Calculations on a randomly substituted solid solution of Gd1.25Y0.75Ti2O7 (space group Fd-3m, #227) with r2SCAN meta-GGA yield a formation enthalpy of -3.61 eV atom⁻¹.

With r2SCAN with HSE06 band edges, we obtain for a F vacancy defect in CaSnF6 (space group R-3, #148) an emission linewidth at room temperature for hole capture by the 0 charge state of 0.92 eV.